Relaxed structures from a DFT study of atomic I adsorbed on Al-terminated RuAl(100) precovered with 5.6 I per nm²

They can include metastable forms and reference structures, such as a clean host or a free molecule. Learned potentials proposed many of the starting structures, and made any amorphous part.

A slab (Al48I7Ru36), relaxed in rev-vdW-DF2 with the first 48 atoms held:
91
Lattice="10.7907 0 0 -4.1503 9.9606 0 0 0 25" pbc="T T F"
Al 0 0 6
Al 4.15 0.83 6
Al 8.3 1.66 6
Al 1.66 2.49 6
Al 5.81 3.32 6
Al -0.83 4.15 6
Al 3.32 4.98 6
Al 7.471 5.81 6
Al 0.83 6.64 6
Al 4.98 7.471 6
Al -1.66 8.3 6
Al 2.49 9.131 6
Ru 2.075 0.415 7.496
Ru 6.225 1.245 7.496
Ru -0.415 2.075 7.496
Ru 3.735 2.905 7.496
Ru 7.886 3.735 7.496
Ru 1.245 4.565 7.496
Ru 5.395 5.395 7.496
Ru -1.245 6.225 7.496
Ru 2.905 7.056 7.496
Ru 7.055 7.886 7.496
Ru 0.415 8.716 7.496
Ru 4.565 9.546 7.496
Al 0 0 8.993
Al 4.15 0.83 8.993
Al 8.3 1.66 8.993
Al 1.66 2.49 8.993
Al 5.81 3.32 8.993
Al -0.83 4.15 8.993
Al 3.32 4.98 8.993
Al 7.471 5.81 8.993
Al 0.83 6.64 8.993
Al 4.98 7.471 8.993
Al -1.66 8.3 8.993
Al 2.49 9.131 8.993
Ru 2.075 0.415 10.489
Ru 6.225 1.245 10.489
Ru -0.415 2.075 10.489
Ru 3.735 2.905 10.489
Ru 7.886 3.735 10.489
Ru 1.245 4.565 10.489
Ru 5.395 5.395 10.489
Ru -1.245 6.225 10.489
Ru 2.905 7.056 10.489
Ru 7.055 7.886 10.489
Ru 0.415 8.716 10.489
Ru 4.565 9.546 10.489
Al 10.766 0.015 11.995
Al 4.133 0.845 11.988
Al 8.305 1.662 12.009
Al 1.656 2.489 12.009
Al 5.828 3.305 11.987
Al -0.805 4.135 11.995
Al 3.327 4.98 11.978
Al 7.49 5.821 11.978
Al 0.836 6.636 11.976
Al 4.975 7.474 11.976
Al -1.679 8.291 11.978
Al 2.483 9.131 11.977
Ru 2.043 0.385 13.525
Ru 6.212 1.216 13.517
Ru 3.748 2.935 13.517
Ru 7.917 3.766 13.525
Ru 5.44 5.38 13.493
Ru -1.202 6.209 13.501
Ru 2.905 7.056 13.476
Ru 7.013 7.902 13.502
Ru 0.371 8.731 13.493
Ru -0.415 2.075 13.562
Ru 1.28 4.574 13.554
Ru 4.53 9.537 13.554
Al 4.112 0.861 14.892
Al 8.275 1.681 14.938
Al 1.686 2.469 14.939
Al 5.848 3.29 14.892
Al 3.366 5.013 14.901
Al 7.519 5.862 14.888
Al 0.859 6.685 14.894
Al 4.952 7.426 14.895
Al -1.708 8.248 14.888
Al 2.444 9.098 14.901
Al 10.741 0.006 14.965
Al -0.78 4.144 14.964
I 3.026 1.515 17.29
I 6.937 2.634 17.289
I 4.37 5.864 17.28
I -2.489 7.054 17.272
I 1.442 8.247 17.28
I 9.938 0.024 17.457
I 0.026 4.125 17.456

A slab (Al48I7Ru36), relaxed in rev-vdW-DF2 with the first 48 atoms held:
91
Lattice="10.7907 0 0 -4.1503 9.9606 0 0 0 25" pbc="T T F"
Al 0 0 6
Al 4.15 0.83 6
Al 8.3 1.66 6
Al 1.66 2.49 6
Al 5.81 3.32 6
Al -0.83 4.15 6
Al 3.32 4.98 6
Al 7.471 5.81 6
Al 0.83 6.64 6
Al 4.98 7.471 6
Al -1.66 8.3 6
Al 2.49 9.131 6
Ru 2.075 0.415 7.496
Ru 6.225 1.245 7.496
Ru -0.415 2.075 7.496
Ru 3.735 2.905 7.496
Ru 7.886 3.735 7.496
Ru 1.245 4.565 7.496
Ru 5.395 5.395 7.496
Ru -1.245 6.225 7.496
Ru 2.905 7.056 7.496
Ru 7.055 7.886 7.496
Ru 0.415 8.716 7.496
Ru 4.565 9.546 7.496
Al 0 0 8.993
Al 4.15 0.83 8.993
Al 8.3 1.66 8.993
Al 1.66 2.49 8.993
Al 5.81 3.32 8.993
Al -0.83 4.15 8.993
Al 3.32 4.98 8.993
Al 7.471 5.81 8.993
Al 0.83 6.64 8.993
Al 4.98 7.471 8.993
Al -1.66 8.3 8.993
Al 2.49 9.131 8.993
Ru 2.075 0.415 10.489
Ru 6.225 1.245 10.489
Ru -0.415 2.075 10.489
Ru 3.735 2.905 10.489
Ru 7.886 3.735 10.489
Ru 1.245 4.565 10.489
Ru 5.395 5.395 10.489
Ru -1.245 6.225 10.489
Ru 2.905 7.056 10.489
Ru 7.055 7.886 10.489
Ru 0.415 8.716 10.489
Ru 4.565 9.546 10.489
Al 4.143 0.831 11.978
Al 8.276 1.675 11.995
Al 1.643 2.505 11.987
Al 5.814 3.321 12.009
Al -0.834 4.149 12.009
Al 3.338 4.965 11.987
Al 7.495 5.795 11.995
Al 0.837 6.64 11.978
Al 5 7.481 11.978
Al -1.654 8.297 11.976
Al 2.484 9.135 11.976
Al 6.621 9.951 11.978
Ru 2.031 0.431 13.493
Ru -0.447 2.045 13.525
Ru 3.722 2.876 13.517
Ru 1.258 4.595 13.517
Ru 5.427 5.426 13.525
Ru 2.95 7.04 13.493
Ru 7.098 7.869 13.501
Ru 0.415 8.716 13.476
Ru 4.523 9.562 13.502
Ru 6.19 1.236 13.554
Ru 7.886 3.735 13.561
Ru -1.21 6.234 13.554
Al 4.104 0.798 14.901
Al 1.622 2.521 14.893
Al 5.785 3.341 14.938
Al -0.804 4.129 14.939
Al 3.358 4.95 14.892
Al 0.876 6.673 14.901
Al 5.028 7.523 14.888
Al -1.631 8.345 14.895
Al 2.461 9.086 14.895
Al 6.592 9.909 14.888
Al 8.251 1.667 14.965
Al 7.52 5.804 14.964
I 0.534 3.175 17.289
I 4.446 4.295 17.289
I 1.878 7.524 17.28
I 5.809 8.715 17.272
I -1.05 9.906 17.279
I 7.444 1.685 17.456
I 8.325 5.786 17.456

A slab (Al48I7Ru36), relaxed in rev-vdW-DF2 with the first 48 atoms held:
91
Lattice="10.7907 0 0 -4.1503 9.9606 0 0 0 25" pbc="T T F"
Al 0 0 6
Al 4.15 0.83 6
Al 8.3 1.66 6
Al 1.66 2.49 6
Al 5.81 3.32 6
Al -0.83 4.15 6
Al 3.32 4.98 6
Al 7.471 5.81 6
Al 0.83 6.64 6
Al 4.98 7.471 6
Al -1.66 8.3 6
Al 2.49 9.131 6
Ru 2.075 0.415 7.496
Ru 6.225 1.245 7.496
Ru -0.415 2.075 7.496
Ru 3.735 2.905 7.496
Ru 7.886 3.735 7.496
Ru 1.245 4.565 7.496
Ru 5.395 5.395 7.496
Ru -1.245 6.225 7.496
Ru 2.905 7.056 7.496
Ru 7.055 7.886 7.496
Ru 0.415 8.716 7.496
Ru 4.565 9.546 7.496
Al 0 0 8.993
Al 4.15 0.83 8.993
Al 8.3 1.66 8.993
Al 1.66 2.49 8.993
Al 5.81 3.32 8.993
Al -0.83 4.15 8.993
Al 3.32 4.98 8.993
Al 7.471 5.81 8.993
Al 0.83 6.64 8.993
Al 4.98 7.471 8.993
Al -1.66 8.3 8.993
Al 2.49 9.131 8.993
Ru 2.075 0.415 10.489
Ru 6.225 1.245 10.489
Ru -0.415 2.075 10.489
Ru 3.735 2.905 10.489
Ru 7.886 3.735 10.489
Ru 1.245 4.565 10.489
Ru 5.395 5.395 10.489
Ru -1.245 6.225 10.489
Ru 2.905 7.056 10.489
Ru 7.055 7.886 10.489
Ru 0.415 8.716 10.489
Ru 4.565 9.546 10.489
Al 4.144 0.833 11.976
Al 8.322 1.65 11.987
Al 1.657 2.496 11.977
Al 5.814 3.314 11.978
Al -0.851 4.161 11.987
Al 3.326 4.976 11.976
Al 7.47 5.814 12.009
Al 0.832 6.662 11.978
Al 5.004 7.453 11.995
Al -1.684 8.318 11.994
Al 2.488 9.109 11.978
Al 6.641 9.956 12.009
Ru 6.257 1.21 13.493
Ru -0.393 2.099 13.516
Ru 3.735 2.904 13.476
Ru 7.864 3.711 13.518
Ru 1.213 4.6 13.493
Ru -1.229 6.267 13.525
Ru 2.938 7.022 13.501
Ru 0.383 8.748 13.502
Ru 4.548 9.504 13.525
Ru 2.069 0.451 13.554
Ru 5.4 5.359 13.555
Ru 7.057 7.885 13.562
Al 10.76 0.015 14.937
Al 4.18 0.873 14.895
Al 8.344 1.636 14.893
Al 1.673 2.545 14.901
Al 5.798 3.266 14.901
Al -0.872 4.174 14.892
Al 3.289 4.935 14.895
Al 7.5 5.794 14.94
Al 0.86 6.704 14.888
Al 2.46 9.066 14.888
Al 5.006 7.428 14.965
Al -1.686 8.345 14.967
I 9.375 0.885 17.288
I 5.406 2.013 17.279
I 2.078 3.795 17.283
I -1.888 4.926 17.29
I 1.667 7.881 17.272
I 5.34 6.694 17.456
I -2.001 9.082 17.46

A slab (Al48I7Ru36), relaxed in rev-vdW-DF2 with the first 48 atoms held:
91
Lattice="10.7907 0 0 -4.1503 9.9606 0 0 0 25" pbc="T T F"
Al 0 0 6
Al 4.15 0.83 6
Al 8.3 1.66 6
Al 1.66 2.49 6
Al 5.81 3.32 6
Al -0.83 4.15 6
Al 3.32 4.98 6
Al 7.471 5.81 6
Al 0.83 6.64 6
Al 4.98 7.471 6
Al -1.66 8.3 6
Al 2.49 9.131 6
Ru 2.075 0.415 7.496
Ru 6.225 1.245 7.496
Ru -0.415 2.075 7.496
Ru 3.735 2.905 7.496
Ru 7.886 3.735 7.496
Ru 1.245 4.565 7.496
Ru 5.395 5.395 7.496
Ru -1.245 6.225 7.496
Ru 2.905 7.056 7.496
Ru 7.055 7.886 7.496
Ru 0.415 8.716 7.496
Ru 4.565 9.546 7.496
Al 0 0 8.993
Al 4.15 0.83 8.993
Al 8.3 1.66 8.993
Al 1.66 2.49 8.993
Al 5.81 3.32 8.993
Al -0.83 4.15 8.993
Al 3.32 4.98 8.993
Al 7.471 5.81 8.993
Al 0.83 6.64 8.993
Al 4.98 7.471 8.993
Al -1.66 8.3 8.993
Al 2.49 9.131 8.993
Ru 2.075 0.415 10.489
Ru 6.225 1.245 10.489
Ru -0.415 2.075 10.489
Ru 3.735 2.905 10.489
Ru 7.886 3.735 10.489
Ru 1.245 4.565 10.489
Ru 5.395 5.395 10.489
Ru -1.245 6.225 10.489
Ru 2.905 7.056 10.489
Ru 7.055 7.886 10.489
Ru 0.415 8.716 10.489
Ru 4.565 9.546 10.489
Al 4.175 0.815 11.995
Al 8.308 1.659 11.977
Al 1.679 2.5 11.978
Al 5.816 3.317 11.976
Al -0.836 4.155 11.976
Al 3.301 4.97 11.978
Al 7.463 5.811 11.978
Al 0.805 6.655 11.995
Al 4.962 7.486 11.988
Al -1.656 8.302 12.009
Al 2.486 9.129 12.009
Al -4.132 9.945 11.987
Ru 2.107 0.445 13.526
Ru -0.37 2.06 13.493
Ru 3.778 2.888 13.502
Ru 7.886 3.735 13.476
Ru 1.203 4.582 13.502
Ru 5.351 5.411 13.494
Ru 2.873 7.025 13.525
Ru 7.042 7.856 13.517
Ru 4.578 9.575 13.517
Ru 6.261 1.254 13.554
Ru -1.28 6.217 13.554
Ru 0.415 8.716 13.561
Al 8.346 1.693 14.902
Al 1.708 2.542 14.888
Al 5.839 3.365 14.895
Al -0.859 4.106 14.894
Al 3.273 4.928 14.888
Al 7.425 5.778 14.901
Al 4.942 7.501 14.893
Al -1.686 8.322 14.939
Al 2.515 9.109 14.939
Al -4.112 9.931 14.892
Al 4.2 0.823 14.966
Al 0.78 6.648 14.966
I 9.342 2.537 17.283
I 2.487 3.735 17.272
I 6.418 4.924 17.279
I 3.852 8.159 17.289
I -3.027 9.275 17.29
I 5 0.806 17.459
I -0.028 6.664 17.457
